Calculations on MnPdCo₆ in P6̄m2, #187 with PET-OMat-S (machine-learned potential) yield a V/N of 12 Å3/atom. With AM05, we obtain for the (0001) surface plane of Y₂Pt₆Si in R3̄m, #166 (11.5 Å thick layer) (remark: doubtful: it includes the strain energy of another functional's geometry) a surface energy γ of 1.2 J/m2. Calculations on the (100) surface plane of Sr₃Ga₄ in Immm, #71 (10.7 Å thick layer) with hybrid DFT (HSE06) yield an average DOS within approximately ±0.2 eV of the Fermi level of 0.575 states/eV per atom. Calculations on In-site Ag (AgIn) (8-fold site) in Sr₃Mg₂In₉ in C2/m, #12 (1/18 substitution) with SG4 yield an average DOS within approximately ±0.4 eV of the Fermi level of 0.358 states/eV per atom. With DFT (PBEsol), we obtain for In-site Pt (PtIn) (site 2 of 2) in RbScIn₂Cl₆ in R3, #146 (1/6 substitution) an average of the 6 shortest interatomic distances from the doping site of 3.137 Å and a per-atom volume change ΔV/V0 of 0.502 %. With DFT (PBEsol), we obtain for MgYCo₄ in F4̄3m, #216 a ΔHf of -0.1 eV/atom. With rVV10, we obtain for Nb3Mo9S6AsSe17 in P31m an average DOS within approximately ±0.4 eV of the Fermi level of 0.365 states/eV per atom. With DFT (r2SCAN), we obtain for the (112̄0) surface plane of Ni₇Cu₂ in P3̄1m, #162 (4.3 Å thick layer) a work function φ of 4.6 eV. Calculations on the (010) surface plane of BaZnGa in Pnma, #62 (7.3 Å thick layer) with r2SCAN+D4+SOC (remark: doubtful: it includes the strain energy of another functional's geometry) yield a surface energy γ of 0.7 J/m2. With DFT (r2SCAN), we obtain for Fe3Co3Pd in I4mm a net spin moment of 2.0 μB/atom. Calculations on TlCdSb in Pnma, #62 with r2SCAN+SOC yield an average DOS within approximately ±0.4 eV of the Fermi level of 0.119 states/eV per atom. Calculations on BaLaS₂F in P4/nmm, #129 with PBEsol+D3(BJ) yield a ΔHf of -2.9 eV/atom.